DFT results

| Formula | Symmetry | Case | Theory | Remark | Result |
|---|---|---|---|---|---|
| Ca1 Cu2 O7 Sr2 Tl1 | P4/mmm, No. 123 | geometry optimized at the r²SCAN level | PBEsol + Boltzmann transport with a constant relaxation time | the same calculation in r2SCAN missed its lab check on Hall coefficients for a constant mean free path; a component's sign depends on the scattering that is assumed; so anisotropic that a polycrystal's value can lie far from the mean | ordinary Hall effect (OHE) coefficient in a weak a-axis magnetic field at 295 K (negative for electrons) -17.1 ×10⁻¹⁰ m³/C; normal Hall coefficient at 295 K in a weak magnetic field parallel to c (negative for n-type conduction) 2.93 ×10⁻¹⁰ m³/C; ordinary Hall effect (OHE) coefficient averaged over orientations at 295 K (weak field, negative for electrons) -10.4 ×10⁻¹⁰ m³/C |
| monoclinic ZrO₂, space group P21/c, with La on 12.5% and Ta on 12.5% of cation sites | - | unstressed, disorder represented by a single Zr₂₄La₄Ta₄O₆₄ quasirandom cell | r2SCAN | not checked against measurements; the polar phase is strongly distorted | energy relative to the polar orthorhombic Pca2_1 phase 10.3 meV per formula unit |
| the gas-phase dissociative ionization e⁻ + Hf(NH2)4 → Hf(NH2)3⁺ + NH2 + 2 e⁻ | - | - | r2SCAN-D4//ωB97X-D3(BJ) | not checked against measurements | thermochemical threshold Eth(0 K) 10.18 eV |
| bare cubic TaN(100), distorted | - | HfI4 adsorbed, 1.54 nm² cell | r2SCAN+rVV10 | not checked against measurements; a structure isn't fully relaxed; the ideal slab's distortion is peculiar to this cell | adsorption energy for molecular (undissociated) adsorption, negative if favorable -4.52 eV |
| β-trisilicon tetranitride | - | Hᵢ–B_Si, spin magnetic moments of 1 and 0 μB in charge states -1 and -2, respectively, metastable in charge state -1 | DD-r2SCAN | it has rearranged away from the named sites; one charge is never the lowest (negative U); the pair isn't bound at some charges; such values missed their lab check | FWHM at 0 K of the luminescence from electron capture by a centre of charge -1 0.71 eV; emission linewidth at 0 K for hole capture by the -2 charge state 0.68 eV |
| gas-phase reaction GaHI2 → GaI2 + H | - | - | a collision-limit estimate on r2SCAN-D4//PBE0-D3(BJ) | not checked against measurements | maximum possible log10 k∞ at 200 °C, k∞ in s⁻¹ -15.2; maximum possible log10 k∞ at 300 °C, k∞ in s⁻¹ -9.6; maximum possible log10 k∞ at 400 °C, k∞ in s⁻¹ -5.7 |
| N diffusion toward the bulk at the Si-terminated NiSi₂(111) surface | - | nitrogen coverage 2.0 nm⁻², from the most favorable site on the surface to the most favorable one at most 2.58 Å beneath it | BEEF-vdW + harmonic transition-state theory on rescaled rev-vdW-DF2 geometries and vibrations | not checked against measurements | lg(k/s⁻¹) at 200 °C -0.4; lg(k/s⁻¹) at 300 °C 1.9; lg(k/s⁻¹) at 400 °C 3.5 |
| Ge(111), with one H on each top Ge atom | - | etch step (*Ge)3GeH + H2O(g) + NH3(g) → (*Ge)3Ge(OH) + H2(g) + NH3(g) (H2O replacing H, with NH3 as the proton's relay), 1.25 nm² cell | HSE06-D3(BJ)//r2SCAN+rVV10 with a ωB97M-V cluster correction | r2SCAN+rVV10 missed its lab check on barriers | forward barrier from the adsorbed state 1.66 eV; E(TS) − E(separated reactants) 1.14 eV; reverse barrier from the adsorbed products 1.37 eV |
| an extra Al atom in amorphous SiOₓ with x = 1.75 | - | charge +3, Fermi level at mid-gap, mean over cells' lowest sites | DD-PBE0 on r2SCAN geometries | not checked against measurements; the glass is a bond-switching model | solution energy referenced to the isolated Al atom 2.11 eV |
| gas-phase reaction Cr(dmamp)3 → Cr(dmamp)2 + dmamp | - | dmamp: 1-dimethylamino-2-methyl-2-propoxo | a collision-limit estimate on PBE0-D3(BJ) | not checked against measurements | maximum possible log10 k∞ at 200 °C, k∞ in s⁻¹ -5.6; maximum possible log10 k∞ at 300 °C, k∞ in s⁻¹ -0.6; maximum possible log10 k∞ at 400 °C, k∞ in s⁻¹ 2.8 |
| CoAl | Pm-3m | free-standing 0.8 nm thick (110) film, 4 atomic layers, with 8.9 O atoms/nm² adsorbed in an ordered layer on the top face | r2SCAN on rescaled PBEsol geometries | not checked against measurements | adsorption energy per O atom relative to ½ O₂ (negative = bound, no ZPE) -3.53 eV |
| one Al adatom on free-standing monolayer h-BN with a tetravacancy (one N and its three neighbours removed) whose 6 rim atoms each hold one H | - | - | RPBE on r2SCAN+rVV10 geometries | not checked against measurements | Eb for penetration through the sheet, from the landing site 1.13 eV |